Computed values

| Crystal | Space group | Case | Theory | Result |
|---|---|---|---|---|
| MnWB4 | Immm, No. 71 | - | DFT (PBEsol) | electronic density of states near the Fermi level (within about 0.2 eV) 0.497 states/eV per atom; spin polarization near the Fermi level 19.59 %; highest spin moment of any atom 2.545 Bohr magnetons |
| CaAl2C2 | P-3m1, No. 164 | - | optPBE-vdW | reciprocal of the direction-averaged inverse hole effective mass 0.475 m0; G_Hill 108.4 GPa; Young's modulus (Voigt–Reuss–Hill average) 251.9 GPa; stiffness matrix element C11 294.2 GPa; stiffness matrix element C12 54.70 GPa |
| MgBePH | P3m1, No. 156 | - | r2SCAN meta-GGA | calculated bandgap 0.0 eV |
| ordered HgSe0.25Te0.75 | P3m1, No. 156 | - | DFT (PBEsol) | mean atomic volume 33 Å³ per atom |
| Lu2Ru3Pt | R-3m | - | SevenNet-0 (machine-learned potential) | bulk elastic modulus 195 GPa |
| Hf2CSb | P63/mmc, No. 194 | - | LAK | calculated bandgap 0.0 eV |
| La3FeBi | R3m | +1% biaxial strain in the (0001) plane | DFT (PBEsol) | electronic density of states near the Fermi level (within about 0.2 eV) 0.872 states/eV per atom; total energy per atom referenced to zero strain 2.014 meV/atom; average in-plane stress (σxx + σyy)/2 (tensile > 0) 1.113 GPa |
| Cu2NiSiSe4 | Fmm2, No. 42 | - | M06-SX | highest spin moment of any atom 1.499 Bohr magnetons |
| B4P2AsSb | Amm2, No. 38 | at p = 2.5 GPa | AM05 | mean atomic volume 13 Å³ per atom |
| ordered AgGa0.5In0.5O2 | P-3m1, No. 164 | - | DFT-LDA | calculated bandgap 0.4 eV |
| h-boron nitride | P63/mmc, No. 194 | shear strain of +1.5% between the [11-20] and [1-100] directions | r2SCAN+rVV10 | mean nearest-neighbour distance 1.438 angstrom; min. N–1NN distance 1.438 angstrom; longest N–X distance (X = first-shell neighbor) 1.449 angstrom |
| CdHg2ZnTe4 | P-4m2 | - | GAM | softest optical mode frequency at q = 0 (negative if unstable) 15.89 cm^-1 |
| In3Au4Zn | P4/mmm | on the lattice of Mg3Au4Zn | DFT (PBEsol) | electronic density of states near the Fermi level (within about 0.2 eV) 0.314 states/eV per atom |
| L10 VPt | - | (001)-plane biaxial strain: +2% | HSE12s+SOC | calculated bandgap 0.0 eV |
| Ag2ZnZrTe4 | I-4, No. 82 | - | DFT (PBEsol) | softest optical mode frequency at q = 0 (negative if unstable) 27.09 cm^-1 |
| LiC2N2Br | C2/m, No. 12 | - | DFT (PBEsol) | softest optical mode frequency at q = 0 (negative if unstable) -152.8 cm^-1; average electronic part of the relative permittivity 3.119; direction-averaged n(0) 1.766 |